| Crystal | Space group | System | Method | Net moment [μB/atom] |
|---|---|---|---|---|
| Co4Al3Si | R3 | +1.6% biaxial strain in the (0001) plane, other dimensions held | DFT (LDA) | 0.25 |